DFT results

According to r²SCAN+rVV10, amorphous 70.9La2O3-29.1ZrO2 (mol%) (remark: a learned potential made the glass) has an ion-clamped dielectric constant of 4.40 and a static dielectric constant of 29.8.